Formula & Symmetry & Theory & Result \\
\hline
AgAuTe$_{2}$S$_{2}$ & P2/c & HSE06 & calculated smallest direct band-gap energy E$_{g}$,dir 0.38 eV; calculated band gap including spin-orbit coupling 0.21 eV; calculated spin-orbit-corrected direct band-gap energy 0.48 eV \\
Y$_{3}$AgAl$_{3}$Ge$_{2}$ & P-62m & r2SCAN & C11 129 GPa; C12 64.9 GPa; C13 57.7 GPa; C33 166 GPa; C44 73.9 GPa \\
SrMgPdGe2 & I-4m2 & r2SCAN & spectral position of the reflectivity minimum 740 nm; reflectance at the dip minimum 35 % \\
Sr$_{2}$IrCuC & P4/mmm & r2SCAN & C11 116 GPa; C12 20.0 GPa; C13 16.5 GPa; C33 370 GPa; C44 14.8 GPa; C66 23.2 GPa \\